- tetragonal MoReS6 (P4/m, #83): DFT-PBE formation enthalpy -0.24 eV/atom
- ZrPtS2Te2 (Cm): DFT-PBEsol volume 23.7 Å³ per atom
- rhombohedral ordered Cd0.5Hg0.5Se0.5Te0.5 (R3m, #160): PET-OMAD-S (machine-learned potential) volume 31.5 Å³ per atom
- cubic Sr2CrGeO6 (Fm-3m, #225), at the lattice parameters of Sr2CrSnO6: DFT (LDA) net spin moment 0.20 μB/atom